MoRh2Pt4 in C2/m | r²SCAN | average interband contribution to Im(ε) in the 800–2500 nm range: 96
tetragonal Sc-Rh-Cu-Ga compound ScRh4CuGa2 in P4/mmm | r²SCAN | average interband contribution to Im(ε) in the 800–2500 nm range: 27
LaNi2 in I41/amd | r²SCAN | average interband contribution to Im(ε) in the 800–2500 nm range: 32
tetragonal strontium yttrium palladium antimonide Sr2YPd3Sb4 in P-4m2 | r2SCAN+rVV10 | average interband contribution to Im(ε) in the 800–2500 nm range: 12
CuSeS in Pmn21 | r²SCAN | average interband contribution to Im(ε) in the 800–2500 nm range: 10
monoclinic scandium hafnium telluride ScHf2Te4 in C2/m | r2SCAN+rVV10 | average interband contribution to Im(ε) in the 800–2500 nm range: 14
Y2W2C3 in C2/m | r²SCAN | average interband contribution to Im(ε) in the 800–2500 nm range: 25
tetragonal scandium rhodium tin germanide Sc2Rh5SnGe2 in P4/mbm | r²SCAN | average interband contribution to Im(ε) in the 800–2500 nm range: 28
tetragonal Ta-Rh-Pd compound TaRhPd in I4mm | r²SCAN | average interband contribution to Im(ε) in the 800–2500 nm range: 23
monoclinic Pd-Pt-In compound Pd3Pt2In in P21/m | r²SCAN | average interband contribution to Im(ε) in the 800–2500 nm range: 52
LaNi3As2 in C2/m | r²SCAN | average interband contribution to Im(ε) in the 800–2500 nm range: 32
hexagonal manganese gallium carbide Mn3GaC2 in P63/mmc | r²SCAN | average interband contribution to Im(ε) in the 800–2500 nm range: 28